r2SCAN+rVV10 run on clean Ge(001)-(2×1) apart from the reaction site, reaction BCl2* → BCl* + Cl* (decomposition of an adsorbed fragment; the group's Cl moves to a surface Ge atom that is three or more bonds from its site, and its B atom bonds to a surface Ge atom that is bonded to its site) at neighbouring atoms of two dimers in one row (Ge-BCl2 and Ge-Cl), 2.56 nm² cell finished: zero-point correction to the activation barrier = -0.03 eV